Q: What does PBEsol ΔSCF on r2SCAN+rVV10 geometries give for a surface Ga atom (bonded to 3 N, and to Cl of the adsorbate; 0.1 Å below the adsorbate-free surface's top heavy atom; one of 2 alike) beside intact adsorbed HfCl4 on bare, unpassivated (10-10) GaN (coverage 1.01 per nm²) (remark: its lab check passed, but had no case like this; its calibration, in a metal, may not carry over)?
A: The BE(Ga 2p3/2) relative to E_vac of the surface prior to adsorption (single-line experimental calibration) is 1122.42 eV.

Task: estimate the r2SCAN ΔSCF on r2SCAN+rVV10 geometries result for a surface Ga atom (bonded to 4 O, and to O of the adsorbate; 2.2 Å below the adsorbate-free surface's top heavy atom) beside the adsorbed product of the step O-HfCl3* + H2O → O-HfCl2(OH)* + HCl (earlier: HfCl4 binds at O-H and loses Cl as HCl) on a-InGaZnO4 with OH coverage of 6.9 nm⁻² (coverage 0.86 per nm²) (remark: its lab check passed, but had no case like this; one small patch, and a learned potential made the glass; the surface is metastable, as it has a lower form; its calibration, in a metal, may not carry over; the product may have lower forms).
Answer: BE(Ga 2p3/2) relative to E_vac of the surface prior to adsorption (single-line experimental calibration) 1121.94 eV

Q: What does r2SCAN ΔSCF on r2SCAN+rVV10 geometries give for a surface Ga atom (bonded to 3 O, and to Cl of the adsorbate; 0.3 Å below the adsorbate-free surface's top heavy atom) beside reacted MoO2Cl2 (split into ClMoO2 (on Ga and O) and Cl (on Ga)) on pristine β-Ga2O3(010) (coverage 0.73 per nm²) (remark: its lab check passed, but had no case like this; the surface is metastable, as it has a lower form; its calibration, in a metal, may not carry over; other products may be lower)?
A: The BE(Ga 2p3/2) relative to E_vac of the surface prior to adsorption (single-line experimental calibration) is 1123.27 eV.

Q: What does r2SCAN ΔSCF on r2SCAN+rVV10 geometries give for a Ga atom (in C4H12GaN2; bonded to 2 N, and to 2 O of the surface) of the adsorbed product of the step O-H* + Ga(NMe2)3 → O-Ga(NMe2)2* + HNMe2 on (0001)-oriented wurtzite-phase ZnO, surface-hydroxylated to 5.6 bridging OH groups/nm² (coverage 0.92 per nm²) (remark: its lab check passed, but had no case like this; the slab has an unscreened polarization field; the slab's own field lowers the top's lines by roughly 0.2 eV against the substrate's; its calibration, in a metal, may not carry over; the product may have lower forms)?
A: The BE(Ga 2p3/2) relative to E_vac of the surface prior to adsorption (single-line experimental calibration) is 1119.63 eV.

Task: estimate the PBEsol ΔSCF on r2SCAN+rVV10 geometries result for a Ga atom (in C4H10Ga; bonded to 2 C, and to 2 O of the surface) of the adsorbed product of the step O-H* + GaEt3 → O-GaEt2* + C2H6 on hydroxylated bixbyite In2O3(111), with 3.4 bridging OH per nm² (coverage 0.56 per nm²) (remark: its lab check passed, but had no case like this; its calibration, in a metal, may not carry over; the product may have lower forms).
Answer: BE(Ga 2p3/2) relative to E_vac of the surface prior to adsorption (single-line experimental calibration) 1120.80 eV

Task: estimate the PBEsol ΔSCF on r2SCAN+rVV10 geometries result for a surface Ga atom (bonded to 3 As, and to O of the adsorbate; 0.5 Å below the adsorbate-free surface's top heavy atom; one of 2 alike) beside intact adsorbed Si(OEt)4 on bare, unpassivated (110) GaAs (coverage 0.74 per nm²) (remark: its lab check passed, but had no case like this; its calibration, in a metal, may not carry over).
Answer: BE(Ga 2p3/2) relative to E_vac of the surface prior to adsorption (single-line experimental calibration) 1121.89 eV

Q: What does HSE06 ΔSCF on r2SCAN+rVV10 geometries give for a surface Ga atom (bonded to 3 As, and to O of the adsorbate; 0.6 Å below the adsorbate-free surface's top heavy atom) beside intact adsorbed HCOOH on bare, unpassivated (110) In0.5Ga0.5As (coverage 0.69 per nm²) (remark: its lab check passed, but had no case like this; the alloy is an ordered stand-in; its calibration, in a metal, may not carry over)?
A: The BE(Ga 2p3/2) relative to E_vac of the surface prior to adsorption (single-line experimental calibration) is 1121.98 eV.

Task: estimate the HSE06 ΔSCF on r2SCAN+rVV10 geometries result for a Ga atom (bonded to 3 C, and to O of the surface) of intact adsorbed GaEt3 on hydroxylated monoclinic ZrO2(-111), with 4.5 bridging OH per nm² (coverage 0.75 per nm²) (remark: its lab check passed, but had no case like this; its calibration, in a metal, may not carry over; a bond of the surface opens).
Answer: BE(Ga 2p3/2) relative to E_vac of the surface prior to adsorption (single-line experimental calibration) 1120.61 eV